- C_Si at the coincidence interface of tetragonal MoSi2(110) with TiN(001), one solute atom per 1.06 nm², matched at 6:12 surface cells, rotated by 1.7°, TiN strained by 2.7% and -3.8%: PBEsol (remark: not checked against measurements; an idealized interface, with no sites tried inside the TiN) ΔE_seg for the lowest-energy segregation site, bulk MoSi2 substitutional reference (negative = attractive) -1.98 eV
- B substituting for Si at the coincidence interface of tetragonal MoSi2(110) with two sheets of graphene, substituting on the most open Si site, one solute atom per 0.71 nm², matched at 4:13 surface cells, rotated by 13.9°, graphene strained by 2.1% and 1.8%: r2SCAN+rVV10 (remark: not checked against measurements; an idealized interface, with no sites tried inside the graphene; the solute relaxes over 1 Å off that site) segregation energy relative to a substitutional site in bulk MoSi2 (negative = favorable segregation) -0.15 eV
- Ru substituting for Si at the (211) twin boundary in C11b MoSi2, substituting for Si 2.0 Å from the boundary plane, one solute atom per 0.85 nm²: r2SCAN (remark: not checked against measurements; may not be fully relaxed) segregation energy relative to a substitutional site in bulk MoSi2 (negative = favorable segregation) -1.57 eV
- substitutional P on an Mo site at the coincidence interface between tetragonal MoSi2(110) and Si-terminated cubic 3C-SiC(111), substituting for Mo 0.7 Å from the interface plane, one solute atom per 0.71 nm², matched at 4:9 surface cells, rotated by 0.1°, SiC strained by -2% and -2.3%: r2SCAN (remark: not checked against measurements; an idealized interface, with no sites tried inside the SiC) segregation energy relative to a substitutional site in bulk MoSi2 (negative = favorable segregation) -3.50 eV
- B on the Si site at the tetragonal MoSi2(110)‖β-Si3N4(0001) coincidence interface, substituting on the most open Si site, one solute atom per 0.53 nm², matched at 3:1 surface cells, rotated by 29.9°, Si3N4 strained by 3.1% and 2.8%: r2SCAN (remark: not checked against measurements; an idealized interface, with no sites tried inside the Si3N4) segregation energy relative to a substitutional site in bulk MoSi2 (negative = favorable segregation) -0.23 eV
- C substituting for Si at the coincidence interface of tetragonal MoSi2(110) with N-terminated wurtzite AlN(000-1), substituting on the most compressed Si site, one solute atom per 0.71 nm², matched at 4:9 surface cells, rotated by 0.1°, AlN strained by -2.8% and -3.1%: r2SCAN (remark: not checked against measurements; an idealized interface, with no sites tried inside the AlN; the solute relaxes over 1 Å off that site) segregation energy relative to a substitutional site in bulk MoSi2 (negative = favorable segregation) -1.07 eV